DFT results

CrTaC in #156
functional: rMS-RPBEl
mean atomic volume: 11.8 Å^3/atom

CdAuNiSr in #160
functional: MACE-MPA-0 (machine-learned potential)
E_f: -0.29 eV/atom

Pd2CuAu in P4/mmm
functional: EAM (force field)
C44: 66.73 GPa
Poisson's ratio (Hill): 0.391
polycrystalline P-wave velocity: 4.036 km s⁻¹
transverse wave speed c_T in a polycrystalline solid: 1.706 km s⁻¹
Debye temperature derived from elastic moduli: 234.5 K

ordered SbSe1.5S0.5 in #8
functional: HSE06+D3(BJ)
bulk modulus B: 33 GPa